- a-HfO$_2$ with a surface OH coverage of 6.7 per nm², (cyclopentadienyl)tris(dimethylamido)zirconium adsorbed on a full inhibitor layer of aniline (bound by aniline + OH* → C6H6N* + H2O; 4.2 per nm²), surface cell area 1.19 nm²: transition-state theory on ωB97M-V//r²SCAN+rVV10 (remark: not checked against measurements; one patch of a glass that a learned potential made; with estimated vibrations) Arrhenius activation energy of molecular desorption at 250 °C 0.75 eV, 150 °C rate constant for desorption as the intact molecule, as log10(k/s⁻¹) 10.1, 250 °C rate constant for desorption as the intact molecule, as log10(k/s⁻¹) 11.8, 350 °C rate constant for desorption as the intact molecule, as log10(k/s⁻¹) 12.9